Simulation summary

With CAM-B3LYP, we obtain for orthorhombic PbYAgS<sub>2</sub>Se (Cmcm) a min. optical phonon freq. at Γ (imag. as negative) of -53.19 cm⁻¹.

Calculations on Co3CuN (Pm-3m) with PET-OMat-S (machine-learned potential) yield a shear modulus (VRH average) of 85.38 GPa, a Hill-averaged Young's modulus of 221.6 GPa, an elastic stiffness constant C<sub>11</sub> of 334.2 GPa, an elastic stiffness constant C<sub>12</sub> of 107.0 GPa, an elastic stiffness constant C<sub>44</sub> of 70.42 GPa and a ν (Hill average) of 0.298.

Calculations on Sc2Zn3Ge (R-3m) with HSE06 yield a bulk modulus B of 82 GPa.

With PET-MAD-S 1.6 (machine-learned potential), we obtain for B19 MoPt (uniaxial [001] strain of +0.5%) (remark: without LO-TO splitting) a top zone-centre optical mode of 213 cm⁻¹.

Calculations on Ga2Al3N3P2 (R3m) with r2SCAN yield a D(E) averaged from about 0.2 eV below to about 0.2 eV above E<sub>F</sub> of 0.051 states/eV per atom.

Calculations on rhombohedral Li<sub>4</sub>AgCl<sub>5</sub> (R3m) with PBEsol yield a directional harmonic mean hole mass ⟨1/m<sub>h</sub>*⟩⁻¹ of 2.180 m_0, a shear modulus (VRH average) of 6.46 GPa, a Hill-averaged Young's modulus of 17.89 GPa, an elastic stiffness constant C<sub>11</sub> of 34.49 GPa and an elastic stiffness constant C<sub>12</sub> of 20.11 GPa.

Calculations on trigonal La<sub>6</sub>Cu<sub>2</sub>SiGeSe<sub>14</sub> (P3) with PET-MAD-S 1.6 (machine-learned potential) yield a min. optical phonon freq. at Γ (imag. as negative) of 33.00 cm⁻¹.

Calculations on cubic Rh<sub>3</sub>Ru (Pm-3m) with HISS yield a mean atomic volume of 13 Å3/atom.

Measurements on unstrained ZnO (wurtzite, P63mc) find a = 3.249, c = 5.207 Å (300 K). Measurements on unstrained ZnO (zincite, P63mc) find a density of 5.68 g/cm³ (specific gravity). With r2SCAN, we obtain for zinc(II) oxide ((11-20) biaxial strain, ε = +0.8%) a cell parameter a of 3.251 angstrom, a length of lattice vector c of 5.273 angstrom, a density ρ of 5.645 g cm⁻³, a mean nearest-neighbour (NN) spacing of 1.980 angstrom, a shortest O–neighbor distance in the first coordination shell of 1.980 angstrom and a distance from O to its farthest first-shell neighbor of 1.985 angstrom.

Calculations on orthorhombic VNbSiGe (Pmm2) with HSE06 (remark: without LO-TO splitting) yield a top zone-centre optical mode of 364 cm⁻¹.

Calculations on trigonal In<sub>7</sub>Pb<sub>2</sub> (P-31m) with HSE06 (remark: doubtful) yield a D(E) averaged from about 0.2 eV below to about 0.2 eV above E<sub>F</sub> of 0.426 states/eV per atom.

Calculations on cubic BaLa<sub>2</sub>Se<sub>4</sub> (Fd-3m) with r2SCAN yield a formation energy per atom of -2.3 eV atom⁻¹.